vdW-DF2 predicts that Bi2SbTe3 (P-3m1, trigonal) has a calculated band gap of 0.00 eV.
HISS predicts that Y5ScFe2O2 (Amm2, orthorhombic) (in the unit cell of Y5ScGa2O2) has a calculated band gap of 0.00 eV.